## gaseous SiBr2I2, name: dibromodiiodosilane
binary-encounter-Bethe (BEB) theory on G0W0 levels//ωB97X-D3(BJ) results
remark: not checked against measurements
total electron-impact ionization cross section at 70 eV: 21.9 Å²
total electron-impact ionization cross section at 100 eV: 20.1 Å²
total electron-impact ionization cross section at 200 eV: 14.6 Å²
total electron-impact ionization cross section at 500 eV: 8.01 Å²
total electron-impact ionization cross section at 1000 eV: 4.72 Å²

## gaseous Ir(OAc)2, name: bis(acetato)iridium
binary-encounter-Bethe (BEB) theory on G0W0 levels//ωB97X-D3(BJ) results
remark: not checked against measurements
total electron-impact ionization cross section at 70 eV: 22.7 Å²
total electron-impact ionization cross section at 100 eV: 22.7 Å²
total electron-impact ionization cross section at 200 eV: 18.8 Å²
total electron-impact ionization cross section at 500 eV: 11.4 Å²
total electron-impact ionization cross section at 1000 eV: 7.02 Å²

## gaseous B(OH)2, name: dihydroxoboron
binary-encounter-Bethe (BEB) theory on G0W0 levels//ωB97X-D3(BJ) results
remark: not checked against measurements
total electron-impact ionization cross section at 70 eV: 5.66 Å²
total electron-impact ionization cross section at 100 eV: 5.72 Å²
total electron-impact ionization cross section at 200 eV: 4.81 Å²
total electron-impact ionization cross section at 500 eV: 2.97 Å²
total electron-impact ionization cross section at 1000 eV: 1.84 Å²

## gaseous FeCl2(CO)3, name: tricarbonyldichloroiron
binary-encounter-Bethe (BEB) theory on G0W0 levels//ωB97X-D3(BJ) results
remark: not checked against measurements; a ground state's spin is unsure
total electron-impact ionization cross section at 70 eV: 18.7 Å²
total electron-impact ionization cross section at 100 eV: 18.8 Å²
total electron-impact ionization cross section at 200 eV: 15.8 Å²
total electron-impact ionization cross section at 500 eV: 9.78 Å²
total electron-impact ionization cross section at 1000 eV: 6.08 Å²

## gaseous SiFClI, name: chlorofluoroiodosilyl radical
binary-encounter-Bethe (BEB) theory on G0W0 levels//ωB97X-D3(BJ) results
remark: not checked against measurements
total electron-impact ionization cross section at 70 eV: 12.3 Å²
total electron-impact ionization cross section at 100 eV: 11.7 Å²
total electron-impact ionization cross section at 200 eV: 9.01 Å²
total electron-impact ionization cross section at 500 eV: 5.18 Å²
total electron-impact ionization cross section at 1000 eV: 3.12 Å²

## gaseous WH3, name: tungsten trihydride
binary-encounter-Bethe (BEB) theory on G0W0 levels//ωB97X-D3(BJ) results
remark: not checked against measurements
total electron-impact ionization cross section at 70 eV: 7.93 Å²
total electron-impact ionization cross section at 100 eV: 7.42 Å²
total electron-impact ionization cross section at 200 eV: 5.64 Å²
total electron-impact ionization cross section at 500 eV: 3.22 Å²
total electron-impact ionization cross section at 1000 eV: 1.93 Å²

## gaseous SnH2(AsH3), name: (arsine)dihydridotin
binary-encounter-Bethe (BEB) theory on G0W0 levels//ωB97X-D3(BJ) results
remark: not checked against measurements
total electron-impact ionization cross section at 70 eV: 11.2 Å²
total electron-impact ionization cross section at 100 eV: 10.1 Å²
total electron-impact ionization cross section at 200 eV: 7.17 Å²
total electron-impact ionization cross section at 500 eV: 3.86 Å²
total electron-impact ionization cross section at 1000 eV: 2.26 Å²

## gaseous TaCl4(NiPr2), name: tetrachloro(diisopropylamido)tantalum
binary-encounter-Bethe (BEB) theory on G0W0 levels//ωB97X-D3(BJ) results
remark: not checked against measurements
total electron-impact ionization cross section at 70 eV: 37.7 Å²
total electron-impact ionization cross section at 100 eV: 36.4 Å²
total electron-impact ionization cross section at 200 eV: 28.4 Å²
total electron-impact ionization cross section at 500 eV: 16.4 Å²
total electron-impact ionization cross section at 1000 eV: 9.90 Å²